crystal; space group; system; method; remark; result
rhombohedral Rb₄ZnPAs; R3m, #160; -; revPBE+D3(BJ); -; atomic volume 39.8 Å^3/atom
trigonal ordered Cd₀.₅Zn₀.₅S; P3m1, #156; +4.5% isotropic strain within the (0001) plane; GLLB-SC; -; hole effective mass (harmonic mean over directions) 0.618 mₑ
niobium rhenium sulfide NbReS₄; -; two-dimensional crystal, +0.8% in-plane biaxial strain; LDA; -; theoretical minimum direct band gap 1.457 eV
tetragonal ordered KCl₀.₅Br₀.₅; P4/mmm, #123; -; PBE; -; static dielectric constant κ 6.1
tetragonal silver yttrium germanide AgY₂Ge₂; P4/mbm, #127; +1% isotropic strain within the (100) plane; r²SCAN; doubtful: the average over energy may be far from the value at the Fermi level itself, and can even change the other way; electronic DOS in a window of about ±0.2 eV centered on the Fermi energy 0.461 states/eV per atom
hexagonal NbWIr₆ intermetallic; P6̄m2, #187; -1% strain applied along the [0001] axis; revPBE; -; theoretical electronic band gap 0.00 eV
triclinic CsTlAs₂F₁₂; P1̄, #2; -3.6% isotropic strain within the (001) plane; PBE; -; "total energy per atom referenced to zero strain 4.279 meV/atom; mean biaxial stress (tension positive) -0.818 GPa"
rhombohedral K₃SbSe₄; R3c, #161; -; HSE06@PBE; -; theoretical electronic band gap 2.32 eV
monoclinic ZnSeCl; P2₁/m, #11; -; r2SCAN+D3(BJ); -; atomic volume 21.6 Å^3/atom
VPt2Se6; C2/m; -3% biaxial strain in the (001) plane; PBE+rVV10L; -; "electronic DOS in a window of about ±0.2 eV centered on the Fermi energy 0.467 states/eV per atom; spin polarization near EF 66.87 %; highest spin moment of any atom 1.374 μ_B"
rhombohedral IrCu₂Al intermetallic; R3m, #160; at 5 GPa; PBEsol; -; electronic DOS in a window of about ±0.2 eV centered on the Fermi energy 0.441 states/eV per atom
monoclinic tantalum niobium oxide TaNbO₅; P2/m, #10; -; r²SCAN; -; "b lattice parameter 3.557 Å; crystal density 4.869 g/cm³; mean nearest-neighbor separation 1.856 Å; conventional-cell β 90.04 °"
Hf4AlN3; P63/mmc; on the lattice of Ti4AlN3; LAK; -; electronic DOS in a window of about ±0.4 eV centered on the Fermi energy 0.191 states/eV per atom
Ag2CaO2; C2/c; -; revPBE; -; formation enthalpy -1.20 eV/atom
SnS2; -; sheet; PBE; -; formation enthalpy -0.38 eV/atom
trigonal lutetium scandium oxide LuScO₃; P3m1, #156; -; PBEsol; -; "lowest zone-center optical phonon frequency (negative if imaginary) 144.2 cm-1; mean clamped-ion dielectric constant 4.921; long-wavelength index of refraction (isotropic average) 2.218; birefringence (ne − no) -0.069"